## a-Al₂O₃ slab with 7.2 surface OH per nm², reaction Mo(CO)6 → Mo(CO)5* + CO at a full inhibitor layer of (dimethylamino)dimethyl(octyl)silane (bound by SiMe2(nOct)(NMe2) + H* → SiC10H23* + C2H7N; 2.7 per nm²), less one molecule per cell,, surface cell area 1.11 nm², p = 10 Pa
transition-state theory on r²SCAN+rVV10 results
remark: not checked against measurements; an unconfirmed saddle; one patch of a glass that a learned potential made; the separated products may be too high; the slab has a lower form; with estimated vibrations
log10 of the site-normalised net rate (s⁻¹) at 150 °C, parallel reactions not considered: -14.5
log10 of the site-normalised net rate (s⁻¹) at 250 °C, parallel reactions not considered: -11.8
log10 of the site-normalised net rate (s⁻¹) at 350 °C, parallel reactions not considered: -9.9

## methylated amorphous SiO2 (a model of SiOCH), with 2.8 Si-CH3 and 1.4 OH per nm², reaction O-H* + Ru(PhEt)(Et-chd) → O-Ru(PhEt)(Et-chd·H)* (Ru(PhEt)(Et-chd) = (1-ethyl-1,4-cyclohexadiene)(ethylbenzene)ruthenium) at a full inhibitor layer of bis(dimethylamino)dimethylsilane (bound by SiMe2(NMe2)2 + H* → SiC4H12N* + C2H7N; 0.7 per nm²), 1.45 nm² cell, gas at 10 Pa
transition-state theory on HSE06-D3(BJ)//r²SCAN+rVV10 results
remark: not checked against measurements; one patch of a glass that a learned potential made; the product can fall back, so it assumes a further step that takes 1 s; the slab may have a lower form; with estimated vibrations
log10 of the site-normalised net rate (s⁻¹) at 150 °C, parallel reactions not considered: -17.7
log10 of the site-normalised net rate (s⁻¹) at 250 °C, parallel reactions not considered: -17.2
log10 of the site-normalised net rate (s⁻¹) at 350 °C, parallel reactions not considered: -17.0

## pristine Ru(0001), reaction [C4H7O]* + HfCp(NMe2)3 → NMe2* + [C4H7O]Hf(C5H5)(NMe2)2* (HfCp(NMe2)3 = (cyclopentadienyl)tris(dimethylamido)hafnium) at a full inhibitor layer of butanal (bound by butanal → C4H7O* + ½ H2; 3.8 per nm²), less one molecule per cell,, surface cell area 1.57 nm², p = 10 Pa
transition-state theory on optB88-vdW//r²SCAN+rVV10 results
remark: not checked against measurements; from a constrained structure, not a true saddle; the product can fall back, so it assumes a further step that takes 1 s; with estimated vibrations
log10 of the site-normalised net rate (s⁻¹) at 150 °C, parallel reactions not considered: -5.9
log10 of the site-normalised net rate (s⁻¹) at 250 °C, parallel reactions not considered: -6.2
log10 of the site-normalised net rate (s⁻¹) at 350 °C, parallel reactions not considered: -7.6

## amorphous Si₃N₄ surface with 4.3 NH₂ nm⁻² and 4.3 NH nm⁻², reaction [C5H9O2]* + HfCl4 → Cl* + [C5H9O2]HfCl3 at a full inhibitor layer of pivalic acid (bound by tBuCOOH + NH2* → C5H9O2* + NH3; 3.4 per nm²), surface cell area 1.16 nm², p = 10 Pa
transition-state theory on HSE06-D3(BJ)//r²SCAN+rVV10 results
remark: not checked against measurements; from a constrained structure, not a true saddle; its edge-sharing tetrahedra may be unusually reactive; one patch of a glass that a learned potential made; the final products' energy is unknown; the slab has a lower form; with estimated vibrations
log10 of the site-normalised net rate (s⁻¹) at 150 °C, parallel reactions not considered: -41.9
log10 of the site-normalised net rate (s⁻¹) at 250 °C, parallel reactions not considered: -34.2
log10 of the site-normalised net rate (s⁻¹) at 350 °C, parallel reactions not considered: -29.0

## pristine W(110), reaction [C4H7O]* + HfCp2Me2 → Me* + [C4H7O]Hf(C5H5)2Me* (HfCp2Me2 = bis(cyclopentadienyl)dimethylhafnium) at a full inhibitor layer of butanal (bound by butanal → C4H7O* + ½ H2; 4.0 per nm²), less one molecule per cell,, surface cell area 1.48 nm², p = 10 Pa
transition-state theory on rev-vdW-DF2//r²SCAN+rVV10 results
remark: not checked against measurements; the product can fall back, so it assumes a further step that takes 1 s; with estimated vibrations
log10 of the site-normalised net rate (s⁻¹) at 150 °C, parallel reactions not considered: -6.3
log10 of the site-normalised net rate (s⁻¹) at 250 °C, parallel reactions not considered: -5.8
log10 of the site-normalised net rate (s⁻¹) at 350 °C, parallel reactions not considered: -6.4